clean W(110) vs. SiOCH modelled as methylated a-SiO₂ with 2.8 Si-CH₃/nm² and 1.4 OH/nm², initial uptake of tetrakis(dimethylamido)hafnium after the inhibitor acetylacetone (enol) (100 Pa; a layer with a one-molecule gap in each cell wherever it stays), precursor partial pressure 10 Pa | transition-state theory on rev-vdW-DF2//r2SCAN+rVV10 (no better than guessing on published processes) (remark: this method missed its lab check on sticking probabilities; first steps on ideal surfaces, not a film's selectivity; one patch of a glass that a learned potential made; the slab may have a lower form; this approach missed its lab check on selectivity; uptake on SiOCH may be too high; uptake on W(110) is rough) | log10 of the ratio of the uptake rate on W(110) to that on SiOCH at 150 °C -5.6 | log10 of the ratio of the uptake rate on W(110) to that on SiOCH at 250 °C -6.6 | log10 of the ratio of the uptake rate on W(110) to that on SiOCH at 350 °C -7.2